wurtzite GaN (space group P63mc), In on Ga's site next to interstitial N, net spin 1 μB at charge +2 and 2 μB at charge +1 | r2SCAN (remark: the pair isn't bound at some charges; one charge would lose its carrier to a band; such values missed their lab check) | effective phonon energy (charge +2, along the +2/+1 configuration coordinate): 31 meV | relaxation energy (charge +1, from the geometry of charge +2): 0.80 eV | Huang Rhys factor (charge +1, from the geometry of charge +2): 19 | effective phonon energy (charge +1, along the +2/+1 configuration coordinate): 38 meV | emission width at 0 K (electron capture at charge +2): 0.48 eV
zincblende GaAs, H in an interstitial position adjacent to N at the As position, total magnetic moment 1 μB for q = 0 and 0 μB for q = -1, metastable configuration at q = 0 | HISS (remark: one vibration describes it poorly; such values missed their lab check) | effective phonon energy (charge 0, along the 0/-1 configuration coordinate): 17 meV | Huang Rhys factor (charge -1, from the geometry of charge 0): 38 | effective phonon energy (charge -1, along the 0/-1 configuration coordinate): 21 meV